Simulation summary

## V₂MgS₄O₂ [Cm, no. 8]
PET-OMAD-S (machine-learned potential) results
remark: doubtful: the cell and its end members may not have kept one structure
energy of mixing ΔE_mix (reference states: MgV₂O₆ and MgV₂S₆, both in space group C2/m): 64.78 meV atom⁻¹